Computed values

Compound	Space group	Method	net spin moment [μB/atom]
Ba6Sb2PS	P21/c	r2SCAN+rVV10	0.1
GdLu<sub>7</sub>O<sub>12</sub>	I2<sub>1</sub>2<sub>1</sub>2<sub>1</sub>	DFT (r2SCAN)	0.3